DFT results

F diffusion along the Rh(111)/N-terminated WC-type TaN(0001) coincidence interface, lattices matched 16:13 by surface cells, in-plane rotation 13.9°, TaN lattice strained to fit by 1.5% and 1.5% by PBEsol (remark: the same calculation in r2SCAN missed its lab check; an idealized interface; some host atoms leave their sites in the lowest form; the defect probably lies lower away from the interface) => interstitial fluorine energy relative to the most stable fluorine state there 2.21 eV
F diffusion along the Cu(111)/N-terminated WC-type TaN(0001) coincidence interface, lattices matched 4:3 by surface cells, in-plane rotation 30°, TaN lattice strained to fit by -0.6% and -0.6% by r2SCAN (remark: this method missed its lab check; an idealized interface; some host atoms leave their sites in the lowest form) => interstitial fluorine energy relative to the most stable fluorine state there 1.39 eV